Computed values

r2SCAN+SOC run on Sc2PdAu [P4/mmm], (110) surface, 9.4 Å film finished: work function = 3.5 eV
HSE run on Sc4CN [C2/m], (010) surface, 6.5 Å film finished: work function = 3.1 eV
r²SCAN run on Pd₂Te(001) surface [No. 139], 12.3 Å thin film finished: work function = 4.3 eV
vdW-DF run on ordered Hf₀.₇₅Zr₀.₂₅Se₀.₂₅Te₁.₇₅ [No. 8], 2D slab, 1 ML finished: work function = 4.7 eV
r²SCAN run on SrRhZnIn(11-20) surface [No. 160], 4.4 Å thin film finished: work function = 3.1 eV
GGA-PBEsol run on FeN₄(110) surface [No. 2], 5.3 Å thin film finished: work function = 5.6 eV
vdW-DF-cx run on Ga₅Al₇(100) surface [No. 12], 13.1 Å thin film finished: work function = 4.1 eV
DFT-LDA run on SbP [R3m], sheet, 5 layers (remark: doubtful) finished: work function = 4.1 eV